Computed values

reaction MoO2(acac)2(g) + 11/2 O2(g) → Mo(s) + 10 CO(g) + 7 H2O(g), acac: acetylacetonate
functional: optB88-vdW//rev-vdW-DF2
remark: this method missed its lab check, putting depositions too far uphill
reaction energy (electronic): -9.55 eV
ΔG<sub>rxn</sub> (200 °C, each gas at 1 bar): -18.03 eV
ΔG<sub>rxn</sub> (300 °C, each gas at 1 bar): -19.67 eV
ΔG<sub>rxn</sub> (400 °C, each gas at 1 bar): -21.28 eV

HF-dosed β-Si<sub>3</sub>N<sub>4</sub>(0001) with 6.0 nm⁻² NH<sub>2</sub> and 6.0 nm⁻² NH, at HF coverage 4.0 nm⁻², removal of one surface atom as SiF4(g), periodic surface cell, 1.50 nm² in area
functional: HSE06//r2SCAN+rVV10
remark: not checked against measurements; an upper bound
ΔE<sub>removal</sub> at the most favorable site found, with any ligands drawn from the surface: 4.95 eV

α-cristobalite SiO<sub>2</sub>(101) at a single-silanol coverage of 4.9 groups/nm², etch step (*O)3Si(CH3) + H2O(g) → (*O)2Si(CH3)(OH) + *OH (H2O breaking the Si-O back bond), simulation box with 1.63 nm² in-plane area
functional: HSE06-D3(BJ)//r2SCAN+rVV10 with a ωB97M-V cluster correction
remark: r2SCAN+rVV10 missed its lab check on barriers
activation energy from the adsorbed state: 2.27 eV

polar orthorhombic (Pca21) HfO2 with In on 6.25% of the cation sites and compensating vacancies on 1.56% of the O sites, (111) film at +2% biaxial strain, one quasi-random Hf30In2O63 cell, uniform polarization reversal through the tetragonal structure
functional: r2SCAN+rVV10
remark: the tetragonal structure is distorted
volume per cation at the transition state: 33.87 Å3
calculated band gap E<sub>g</sub> (at the transition state): 4.01 eV

oxygen interstitial defect in amorphous In-Ga-Zn oxide of metal composition In:Ga:Zn = 3:1:1, where, in charge state 0, a peroxide bond joins an O lying 1.99 Å from Zn and 2.18 Å from In to an O lying 2.15, 2.24 and 2.64 Å from three In atoms, E<sub>F</sub> at the conduction band bottom, referenced to half the energy of O<sub>2</sub>
functional: r2SCAN meta-GGA
remark: a learned potential made the glass; not checked against measurements, and a related check on crystals missed; a single hole may be bound too weakly; one site in one model
defect formation energy, q = -1: 0.45 eV

Al<sub>2</sub>O<sub>3</sub>-covered, cation-terminated In<sub>0.5</sub>Ga<sub>0.5</sub>As(001), O atom (bonded to 3 Al at 1.76 to 1.84 Å; 3.4 Å from the defect's centre; 2.3 Å into the amorphous Al2O3 from the interface) at a Ga dangling bond (backed by two As and one O) with added F (charge 0; 0.1 Å into the In0.5Ga0.5As from the interface) in a stack
functional: HSE06 ΔSCF
remark: atoms' shifts narrowly missed their lab check; one small model of the interface; the alloy is an ordered stand-in
O 1s core-level shift with respect to the mean binding energy in the interior of a-Al<sub>2</sub>O<sub>3</sub> without the defect: -0.27 eV

Si(100)-(2×1), with one H on each dimer atom, then modified (H replaced by Br: 1.7 per nm²), recoil ejection of SiBr from the surface, kick along the outward normal to the group SiBr as a whole, which has 3 Si-Si bonds to the surface and whose Si lies 2.08 Å below the highest atom, 1.18 nm² cell at 0 K, one trajectory after a recoil of 19.06 eV, the departing fragment being the kicked atoms with any ligands that hung on them, less any that have broken away
functional: r2SCAN molecular dynamics
kinetic energy of the departing fragment along the surface normal at t = 9.02 fs: 18.09 eV
kinetic energy of the departing fragment along the surface normal at t = 18.4 fs: 15.97 eV
kinetic energy of the departing fragment along the surface normal at t = 28.02 fs: 13.76 eV
kinetic energy of the departing fragment along the surface normal at t = 37.97 fs: 12.39 eV
kinetic energy of the departing fragment along the surface normal at t = 50.03 fs: 11.19 eV
kinetic energy of the departing fragment along the surface normal at t = 60.82 fs: 10.35 eV

tungsten on the hafnium site near the a-HfO<sub>2</sub>/1L-WS<sub>2</sub> interface, distance to interface 1 = 5.7 Å, in a-HfO<sub>2</sub>, O coordination number 6
functional: HISS
remark: one site in one model; one charge is only metastable; the same calculation in HSE06 missed its lab check
CTL (+1/0) referenced to the VBM of single-layer WS<sub>2</sub>: 2.33 eV

a single W adatom on two layers of pseudomorphic Pd on Ru(0001)
functional: r2SCAN+rVV10
remark: the added element's arrangement is assumed
nearest Pd neighbor distance in the transition-state geometry of the most favorable hop: 2.29 Å
adatom height at the transition state of the easiest hop, relative to the clean surface's outermost atom: 1.56 Å
Bader charge in the transition state (TS) of the easiest hop: 0.89 e
magnitude of the adatom's Hirshfeld spin moment at the transition state of the lowest-barrier hop: 0.90 μ_B

amorphous In-Ga-Zn-O (In:Ga:Zn = 5:1:3), H atom (of a hydroxyl; nearest O at 1.102 and 1.32 Å; its O has Ga at 1.91 Å (which has 5 O), Zn at 2.00 Å (4 O), Zn at 2.10 Å (5 O)) at interstitial H (charge -1; as a hydroxyl; nearest metals Ga at 2.3 Å, Zn at 2.4 Å, In at 2.7 Å, Zn at 2.8 Å and In at 2.9 Å)
functional: LAK on r2SCAN geometries
remark: such values missed their lab check, which had only other elements; a learned potential made the glass; it may ionize in a larger cell; metals trap two of the electrons, and in HSE06 such forms are almost never as stable as charge +1; includes a lasting rearrangement of the glass
C_Q(²H): 0.052 MHz
asymmetry parameter of the nuclear quadrupole interaction: 0.24

Cu(Me-amd) adsorbed on Al-terminated θ-CuAl2(001) precovered with 21.9 Cu per nm², 1.46 nm² cell, Me-amd: N,N'-dimethylacetamidinate
functional: RPBE//rev-vdW-DF2
remark: the same calculation in rev-vdW-DF2 missed its lab check on clean surfaces; the surface itself rearranges; the layer rearranges into a lower form than its reference; an adsorbed state may be short-lived; the layer has a lower arrangement that the search missed; the layer is metastable
adsorption energy ΔE<sub>ads</sub> (exothermic negative): -3.04 eV

the reaction CpH* → (Cp)* + H* on Al/Cu-terminated η2-CuAl(001) (axes b < c < a)
functional: RPBE//rev-vdW-DF2
remark: not checked against measurements
reaction energy with each species adsorbed separately: 0.17 eV